Simulation summary

Q: What does HISS give for Sr on Hf's site next to interstitial H in monoclinic HfO2 [P21/c] (net spin 1 μB at charge -2 and 0 μB at charge -3) (remark: one charge is never the lowest (negative U); the pair isn't bound at some charges)?
A: The offset ΔQ of the potential energy curve minima for charge states -2 and -3 is 4.82 amu^½ Å and the peak atomic displacement for the -2/-3 charge-state pair is 0.62 Å.